First-principles data

Task: estimate the r²SCAN result for PdTi₂O₆ (No. 14) (non-spin-polarized).
Answer: volume 10.4 Å³ per atom

Task: estimate the r²SCAN result for FeIr2Cu (R-3m).
Answer: largest atomic moment 3.08 μB, magnetisation 0.00 T, size of the spin polarisation at Fermi level 0.00 % and lead of parallel spins over the best other order -24 meV per magnetic atom

Task: estimate the r2SCAN+U result for BaLaFe₃O₇ (No. 35).
Answer: net magnetic moment 0.00 μB per atom

Task: estimate the r2SCAN+U+rVV10 result for YBiCoO₆ (No. 2).
Answer: density 6.57 g/cm³ and energy above competing phases 83 meV/atom

Task: estimate the r²SCAN result for MgMn4AlB4 (Pmmm).
Answer: density 5.07 g/cm³, energy above competing phases 76 meV/atom, cohesive energy 4.61 eV/atom and states at Fermi level 0.42 per eV per atom

Task: estimate the r²SCAN result for ZnZrN (No. 57).
Answer: density 7.38 g/cm³, energy above competing phases 48 meV/atom, cohesive energy 5.24 eV/atom and states at Fermi level 0.27 per eV per atom

Q: What does r²SCAN give for CaYCo2C2 (P-4m2)?
A: The bulk modulus is 108 GPa.

Task: estimate the r2SCAN+rVV10 result for BiMg₂Se₃F (No. 7).
Answer: net magnetic moment 0.00 μB per atom